a single interstitial Rh atom in a-Ta2O5 (charge +2, Fermi level at mid-gap, mean over cells' lowest sites) was studied in DD-PBE0 on r²SCAN geometries (remark: not checked against measurements; a learned potential made the glass), where its solution energy (against a free Rh atom) equals -3.94 eV.
A N vacancy complexed with a Hf substitutional on Si (V_N–Hf_Si) in beta-Si3N4 (space group P63/m) (charge 0, spin 1/2, on the N site with 3 Si at a mean 1.73 Å, about Cs symmetry, nucleus: N with 2 Si at 1.71 Å and 1 Hf at 2.07 Å, 2.07 Å from the atom with the most spin) was studied in DD-PBE0 on HSE06 geometries (remark: the sign means little, as η is near 1), where its quadrupole coupling eQVzz/h of ¹⁴N equals -1.57 MHz.
A Ga atom (neighbours O at 1.79, 1.83, 1.86 and 2.02 Å; nearest metal Ga at 2.82 Å; 2.17 Å from the defect) at an O vacancy (charge +1; the missing O was bonded to 3 Ga; nearest metals Ga at 1.9 Å, Ga at 2.2 Å, Ga at 3.1 Å, Ga at 3.1 Å and Ga at 3.2 Å) in amorphous Ga2O3 was studied in HSE06 on r²SCAN geometries (remark: not checked against measurements; a learned potential made the glass; this method's Ga and In couplings were 30 to 70% too small in two measured radicals; the isotropic part lacks core polarization; this form is never the stable one in HSE06), where its isotropic ⁶⁹Ga hyperfine coupling equals 75.0 MHz, its principal ⁶⁹Ga hyperfine value (smallest in size) equals 69.7 MHz, its principal ⁶⁹Ga hyperfine value (middle in size) equals 69.9 MHz and its principal ⁶⁹Ga hyperfine value (largest in size) equals 85.3 MHz.
Within rev-vdW-DF2, the dissociation of adsorbed Ta(CH3)3Cl2 into adsorbed Ta(CH2)(CH3)2Cl2 and H on the Ta-covered, Si-terminated TaSi2(10-12) surface (17.7 Ta nm⁻²) (1.53 nm² cell) (remark: this method missed its lab check on clean surfaces' barriers; the layer has a lower arrangement that the search missed) is found to have an energy of the transition state relative to the gas-phase reactant of -4.65 eV and an energy of the transition state less that on the clean surface, both relative to the gas of -3.92 eV.
Within ωB97M-V//ωB97X-D3(BJ), the gas-phase abstraction Hf(CH3O)4 + O → Hf(CH3O)3(HCHO) + OH (remark: this method missed its lab check on activation energies) is found to have an activation enthalpy at 298 K (from separated reactants, triplet path) of -15.1 kJ/mol.
Within DFT-r2SCAN, the (110) face of IrO2 (space group P42/mnm) (rutile-type structure, 15.9 Å slab, relaxed in the 1×1 cell, cut between atomic planes 0.74 Å apart, with O outermost on both sides, for the outermost O atom) (remark: may be of another magnetic state) is found to have an outward displacement from the bulk site of -0.02 Å, a lateral displacement from the bulk site of 0.00 Å, a Bader charge of -0.80 e and a shortest O-Ir distance of 1.964 Å.
Within rev-vdW-DF2//r²SCAN+rVV10, Sn(NMe2)4 adsorbed on fluorinated anatase TiO2(101), with 5.2 terminal F and 5.2 bridging F per nm² (coverage 0.86 per nm², reacted: its Sn on 2 F, rearranged, and in the adsorbate 1 Sn-N bond opened and 1 N-N bond formed) (remark: not checked against measurements; electrons probably enter the slab's conduction band, so it's sensitive to the cell and method; other products may be lower) is found to have a reactive adsorption energy from the gas (negative if exothermic) of -1.26 eV.
A Si substitutional complexed with a N substitutional (Si_C–N_C) in C (space group Fd-3m) (charge 0, spin 1/2, about Cs symmetry, nucleus: C with 4 C at 1.48 to 1.55 Å, 1.48 Å from the atom with the most spin, mean of 2 alike) was studied in r²SCAN on HSE06 geometries (remark: in a test radical the isotropic part was over 25% off the all-electron value), where its isotropic ¹³C hyperfine coupling a equals -26.9 MHz and its axial ¹³C hyperfine coupling b (A∥ = a + 2b) equals 0.97 MHz.